{"compound": "V2Se", "space_group": "P4/nmm", "system": "sheet, 3 layers", "method": "r²SCAN+D3(BJ)", "mean NN distance [Å]": 2.536, "distance between the outermost atomic planes [Å]": 25.61, "mean interlayer distance [Å]": 9.493}
{"compound": "WMn2Si (tungsten manganese silicide)", "space_group": "Fm-3m", "system": "(110) slab, 10.1 Å thick film", "method": "DFT-PBEsol", "mean NN distance [Å]": 2.453, "film thickness (nucleus to nucleus) [Å]": 8.278, "separation of the closest pair of atoms [Å]": 2.418}
{"compound": "RhPdO2", "space_group": "R-3m", "system": "(10-10) surface, 5.2 Å film", "method": "DFT-r2SCAN", "mean NN distance [Å]": 1.953, "film thickness (nucleus to nucleus) [Å]": 4.763, "separation of the closest pair of atoms [Å]": 1.866}
{"compound": "Y4Ge2N (001)", "space_group": "I4/mmm", "system": "22.6 Å thick film", "method": "DFT-r2SCAN", "mean NN distance [Å]": 2.578, "film thickness (nucleus to nucleus) [Å]": 20.29, "separation of the closest pair of atoms [Å]": 2.287}
{"compound": "AuAl intermetallic", "space_group": "P4/nmm", "system": "(001) slab, 10.5 Å thick film", "method": "DFT-r2SCAN", "mean NN distance [Å]": 2.549, "film thickness (nucleus to nucleus) [Å]": 8.428, "separation of the closest pair of atoms [Å]": 2.481}
{"compound": "Hf3V2S10 (hafnium vanadium sulfide)", "space_group": "C2/m", "system": "freestanding sheet, 1-layer slab", "method": "r²SCAN+D3(BJ)", "mean NN distance [Å]": 2.439, "distance between the outermost atomic planes [Å]": 2.949, "lattice parameter a [Å]": 3.502, "unit-cell parameter b [Å]": 30.19}
{"compound": "MnPd2Ga intermetallic", "space_group": "I4/mmm", "system": "(100) slab, 4.0 Å thick film", "method": "DFT-r2SCAN", "mean NN distance [Å]": 2.572, "film thickness (nucleus to nucleus) [Å]": 2.318, "separation of the closest pair of atoms [Å]": 2.556}
{"compound": "RuNi2Cu2", "space_group": "R-3m", "system": "(11-20) surface, 6.4 Å film", "method": "DFT-PBEsol", "mean NN distance [Å]": 2.421, "film thickness (nucleus to nucleus) [Å]": 4.943, "separation of the closest pair of atoms [Å]": 2.392}
{"compound": "PbSnTe2", "space_group": "Amm2", "system": "sheet, 3 layers", "method": "r²SCAN+rVV10", "mean NN distance [Å]": 2.952, "distance between the outermost atomic planes [Å]": 15.68, "mean interlayer distance [Å]": 6.320}
{"compound": "Ru3RhAl4 intermetallic", "space_group": "I4/mmm", "system": "(100) slab, 4.2 Å thick film", "method": "DFT-r2SCAN", "mean NN distance [Å]": 2.530, "film thickness (nucleus to nucleus) [Å]": 2.115, "separation of the closest pair of atoms [Å]": 2.529}
{"compound": "Zr5Zn4Ga intermetallic", "space_group": "P4/mmm", "system": "(110) slab, 6.5 Å thick film", "method": "DFT-PBEsol", "mean NN distance [Å]": 2.836, "film thickness (nucleus to nucleus) [Å]": 4.558, "separation of the closest pair of atoms [Å]": 2.812}
{"compound": "Ca5Ag4Zn intermetallic", "system": "(101)-oriented film, thickness ≈ 7 Å, indexed as {510} in the underlying cubic cell, Li substituted for the outermost Ag", "method": "DFT-PBEsol", "mean NN distance [Å]": 2.985, "distance between the outermost atomic planes [Å]": 7.641, "nearest-neighbour separation between a substitutional atom and the host film [Å]": 3.455}
{"compound": "La3Pd3Ge (lanthanum palladium germanide)", "space_group": "Imm2", "system": "(010) slab, 6.5 Å thick film", "method": "DFT-r2SCAN", "mean NN distance [Å]": 2.748, "film thickness (nucleus to nucleus) [Å]": 4.691, "separation of the closest pair of atoms [Å]": 2.458}
{"compound": "Au5Zn2Al2 intermetallic", "space_group": "C2/m", "system": "(110) slab, 8.2 Å thick film", "method": "DFT-r2SCAN", "mean NN distance [Å]": 2.571, "film thickness (nucleus to nucleus) [Å]": 7.536, "separation of the closest pair of atoms [Å]": 2.530}
{"compound": "Ir2O2F3", "system": "(001)-oriented film, thickness t ≈ 11 Å (ordered-cell indices), Br substitution at the outermost F sites", "method": "DFT-PBEsol", "mean NN distance [Å]": 1.984, "distance between the outermost atomic planes [Å]": 11.79, "nearest-neighbour separation between a substitutional atom and the host film [Å]": 2.395}
{"compound": "CdSnS2", "space_group": "P63mc", "system": "(11-20) surface, 10.2 Å film", "method": "DFT-HSE06", "mean NN distance [Å]": 2.521, "film thickness (nucleus to nucleus) [Å]": 8.579, "separation of the closest pair of atoms [Å]": 2.470}
{"compound": "Ti3RhCo5Ir3 intermetallic", "space_group": "P2/m", "method": "DFT-r2SCAN", "remark": "doubtful: two programs disagree under PBEsol", "mean NN distance [Å]": 2.576, "lattice parameter a [Å]": 5.257, "length of lattice vector c [Å]": 8.298, "average distance d_avg from Co to the 12 nearest atoms [Å]": 2.603}
{"compound": "TaMn intermetallic", "system": "(110)-oriented film, ≈13 Å thick, Mn → Co substitution at the outermost Mn sites", "method": "DFT-PBEsol", "mean NN distance [Å]": 2.557, "distance between the outermost atomic planes [Å]": 10.72, "nearest-neighbour separation between a substitutional atom and the host film [Å]": 2.472}
{"compound": "alpha-Ta (311)", "system": "3.5 Å thick film", "method": "DFT-r2SCAN", "mean NN distance [Å]": 2.633, "film thickness (nucleus to nucleus) [Å]": 2.425, "separation of the closest pair of atoms [Å]": 2.482}
{"compound": "SmPtSi", "space_group": "I41md", "system": "(100) surface, 4.2 Å film", "method": "DFT-PBEsol", "mean NN distance [Å]": 2.531, "film thickness (nucleus to nucleus) [Å]": 2.678, "separation of the closest pair of atoms [Å]": 2.313}
{"compound": "AgCu", "space_group": "Cmmm", "system": "(001) surface, 12.4 Å film", "method": "DFT-r2SCAN", "mean NN distance [Å]": 2.557, "film thickness (nucleus to nucleus) [Å]": 11.24, "separation of the closest pair of atoms [Å]": 2.379}
{"compound": "ScTiN (scandium titanium nitride)", "space_group": "Pnma", "system": "(010) slab, 9.4 Å thick film", "method": "DFT-r2SCAN", "mean NN distance [Å]": 2.034, "film thickness (nucleus to nucleus) [Å]": 7.928, "separation of the closest pair of atoms [Å]": 1.869}
{"compound": "Ge3Se4 (110)", "space_group": "C2/m", "system": "7.1 Å thick film", "method": "DFT-PBEsol", "mean NN distance [Å]": 2.477, "film thickness (nucleus to nucleus) [Å]": 5.855, "separation of the closest pair of atoms [Å]": 2.402}
{"compound": "TiRh2Si (titanium rhodium silicide)", "space_group": "I4/mmm", "system": "(100) slab, 3.9 Å thick film", "method": "DFT-r2SCAN", "mean NN distance [Å]": 2.441, "film thickness (nucleus to nucleus) [Å]": 2.129, "separation of the closest pair of atoms [Å]": 2.441}